Calculated properties

C replacing B in ZrCo3B2 [P6/mmm, #191] (site fraction 1/12) was studied in HSE06, where its substitution energy equals 1.2 eV. Within PBEsol, Hf replacing Zr (18-fold site) in Zr2Ru12Si7 [P-6, #174] (site fraction 1/4) is found to have a substitution energy of 0.3 eV. Within HSE06, Nb replacing vanadium in palmierite-type Sr3V2O8 (site fraction 1/4) (remark: doubtful: it includes the strain energy of another functional's geometry) is found to have a substitution energy of 0.1 eV. K replacing Cs in CsAgCl3 [I4/mmm, #139] (site fraction 1/6) was studied in r2SCAN, where its substitution energy equals 0.4 eV. Sn replacing Mo in WC-type MoC (site fraction 1/18) was studied in r2SCAN, where its substitution energy equals 5.4 eV. Within HSE06, B substituting for C (site 3 of 3) in Hf3Zr2C3N2 [Cm] (1 in 9) is found to have a substitution energy of 1.1 eV. Within LDA, Pb replacing Mg (site 3 of 3) in Mg3NbIr4 [P4/mmm, #123] (site fraction 1/12) (remark: doubtful: it includes the strain energy of another functional's geometry) is found to have a substitution energy of 1.6 eV. Within PBEsol, Au replacing Cu in MgCu2In [P63/mmc, #194] (site fraction 1/12) is found to have a substitution energy of -0.7 eV.